Calculated properties

## In4Te3 in Pnnm, (100) surface, ending in In over InTe3
r2SCAN+rVV10 results
calculated surface bandgap Eg: 0.33 eV

## cubic antiperovskite Sr₃BiN (210), terminated by half a layer of SrBi, with Sr₂N beneath
r2SCAN+rVV10 results
calculated surface bandgap Eg: 0.31 eV

## Ba4YSbO8 in Cmmm, (111) surface, ending in O over 2 Ba
r2SCAN results
calculated surface bandgap Eg: 2.99 eV

## cation-ordered rock salt lithium orthoniobate (100), Li₃O₃-terminated, with NbO beneath
r2SCAN results
calculated surface bandgap Eg: 4.07 eV

## SrGeOSe2 in P212121, (103) surface, ending in SrO (out of SrO2Se) over Se, Se, OSe (out of SrO2Se) and GeSe
r2SCAN results
calculated surface bandgap Eg: 2.29 eV

## MgHg₂Se₃ (100) in Imm2, MgHg₂Se₃-terminated, with MgHg₂Se₃ beneath
r2SCAN+rVV10 results
calculated surface bandgap Eg: 0.49 eV

## lithium ozonide (130) in Imm2, O-terminated, with LiO beneath
r2SCAN results
calculated surface bandgap Eg: 1.22 eV

## Li₃SrMnN₃ (101̄1) in R3̄, Li-terminated, with N beneath
r2SCAN results
calculated surface bandgap Eg: 0.44 eV

## SrFe₃(PO₄)₃ (110) in Imma, terminated by half a layer of Fe, with O beneath
r2SCAN+U results
calculated surface bandgap Eg: 0.65 eV

## tritin tetroxide (100) in P2₁/c, Sn-terminated, with O, O, Sn and O beneath
r2SCAN+rVV10 results
calculated surface bandgap Eg: 2.08 eV

## SrCaLaBiO₆ (010) in Pc, O-terminated, with O and SrO beneath
r2SCAN results
calculated surface bandgap Eg: 1.74 eV

## Pr2Ti2O5S2 in I4/mmm, (107) surface, ending in S over PrO, Ti, S, O, O, O, PrO and Ti
r2SCAN results
remark: 4f levels left out
calculated surface bandgap Eg: 0.92 eV

## BaHfN₂ (001) in P4/nmm, Ba-terminated, with N beneath
r2SCAN results
calculated surface bandgap Eg: 1.30 eV

## GaP₂O₆F (021) in C2/c, O-terminated, with PO₂F beneath
r2SCAN results
calculated surface bandgap Eg: 3.57 eV

## Ca₂Bi (001) in I4/mmm, Ca-terminated, with Bi beneath
r2SCAN+rVV10 results
calculated surface bandgap Eg: 0.13 eV

## Ba2CuWO6 in I4/mmm, (001) surface, ending in half a plane of Ba over O
r2SCAN results
calculated surface bandgap Eg: 1.22 eV

## vanadium tetrafluoride (100) in P2₁/c, F-terminated, with F and V beneath
r2SCAN+U+rVV10 results
calculated surface bandgap Eg: 2.12 eV

## ZnAlON (100) in Pca2₁, ZnAlON-terminated, with ZnAlON beneath
r2SCAN results
calculated surface bandgap Eg: 2.15 eV

## BaYCuTe₃ (130) in Cmcm, Cu-terminated, with Ba beneath
r2SCAN+rVV10 results
calculated surface bandgap Eg: 0.75 eV

## Cu₂CdSiSe₄ (001) in I4̄2m, terminated by half a layer of Cu, with 2 Se beneath
r2SCAN results
calculated surface bandgap Eg: 0.75 eV

## Li₂CuW₂O₈ (21̄0) in P1̄, terminated by O (out of CuO₄), with LiO₂, W, CuO₃ (out of CuO₄) and W beneath
r2SCAN results
calculated surface bandgap Eg: 1.16 eV

## Ba₂RuO₂Se₂ (201̄) in C2/m, Ba-terminated, with O beneath
r2SCAN results
calculated surface bandgap Eg: 1.09 eV

## monoclinic arsenic telluride (201), Te-terminated, with Te and As beneath
r2SCAN+rVV10 results
calculated surface bandgap Eg: 0.53 eV

## CaCu3O4 in Pm-3n, (110) surface, ending in half a plane of CuO2 over Cu
r2SCAN results
calculated surface bandgap Eg: 0.00 eV